DFT results

Crystal  Space group  Case  Method  Result
HfTa2Mo2C5  C2/m  +3% shear strain between [100] and [010]  PBE  ⟨dNN⟩ 2.173 Å; minimum distance from Mo to its nearest neighbors 2.153 Å; maximum distance from Mo to its first-shell neighbors 2.344 Å
GeSi5N8  Pm  +2.4% biaxial strain in the (010) plane, other dimensions held  LDA  ⟨dNN⟩ 1.760 Å; minimum distance from Ge to its nearest neighbors 1.813 Å; maximum distance from Ge to its first-shell neighbors 1.858 Å
Sc3AlO6  Cm  on the lattice of Ga3AlO6  PBE  ⟨dNN⟩ 1.953 Å; Sc-site bond distance averaged over the first neighbor shell 2.118 Å
Zn2SSe  P3m1  +3% uniaxial strain along [11-20], other dimensions held  r2SCAN  ⟨dNN⟩ 2.383 Å; minimum distance from Zn to its nearest neighbors 2.345 Å; maximum distance from Zn to its first-shell neighbors 2.475 Å
Y2Ga2AlN5  R-3m  on the lattice of Y2Sc2AlN5  PBEsol  ⟨dNN⟩ 2.245 Å; avg. NN distance at the Ga site (6 neighbors) 2.234 Å
HfReS2Se2  -  free-standing 2D crystal, on the lattice of MoReS2Se2  PBEsol  ⟨dNN⟩ 2.436 Å; thickness between the outermost atoms 3.480 Å; avg. NN distance at the Hf site (6 neighbors) 2.537 Å
Ga2AsSb  P3m1  on the lattice of In2AsSb  PBEsol  ⟨dNN⟩ 2.676 Å; avg. NN distance at the Ga site (4 neighbors) 2.733 Å
C1b NiMnSb  -  +2.4% uniaxial strain along [001], other dimensions held  PBEsol  ⟨dNN⟩ 2.539 Å; minimum distance from Mn to its nearest neighbors 2.539 Å; maximum distance from Mn to its first-shell neighbors 2.539 Å